DFT results

| Formula | Case | Theory | d_min(Zr-Al) at the Zr solute [Å] | d_min(Zr-Rh) at the Zr solute [Å] | Voronoi volume VV of solute Zr [Å³] |
|---|---|---|---|---|---|
| Zr_Rh at the Σ3 (111)[1-10] STGB in CsCl-type RhAl | site of lowest segregation energy, one solute atom per 0.61 nm² | r²SCAN | 2.83 | 3.10 | 17.7 |